First-principles data

| Formula | Case | Theory | Remark | Result |
|---|---|---|---|---|
| a-Si$_{3}$N$_{4}$ surface at coverages of 4.3 nm⁻² for NH$_{2}$ and 4.3 nm⁻² for NH | surface N atom (bonded to 4 Si; 4.0 Å below the adsorbate-free surface's top heavy atom) beside reacted NF3 (split into N2 (with N from the slab, with no bond to the surface), 2 × F (on Si) and HF (with H from the slab, with no bond to the surface)), coverage 0.86 per nm² | r2SCAN ΔSCF on r2SCAN+rVV10 geometries | its lab check passed, but had no case like this; one small patch, and a learned potential made the glass; the surface is metastable, as it has a lower form; other products may be lower | binding energy E$_{b}$ of the nitrogen 1s level with respect to the vacuum level of the surface without adsorbates (calibrated to one measured line) 401.83 eV; binding energy offset of the nitrogen 1s photoemission peak from the substrate's own peak 0.81 eV; initial-state N 1s chemical shift referenced to the substrate signal 0.91 eV; ΔBE_final(N 1s) vs. substrate peak -0.10 eV |
| amorphous SiO$_{2}$ surface with OH at an areal density of 4.1 nm⁻² | N atom (in C8H18N2W; bonded to C and W; one of 2 alike) of the adsorbed product of the step O-H* + O-W(NtBu)2(NMe2)* → (O)2W(NtBu)2* + HNMe2 (earlier: W(NtBu)2(NMe2)2 binds at O-H and loses NMe2 as HNMe2), coverage 0.69 per nm² | PBEsol ΔSCF on r2SCAN+rVV10 geometries | its lab check passed, but had no case like this; one small patch, and a learned potential made the glass; the surface is metastable, as it has a lower form; the product may have lower forms | binding energy E$_{b}$ of the nitrogen 1s level with respect to the vacuum level of the surface without adsorbates (calibrated to one measured line) 403.05 eV |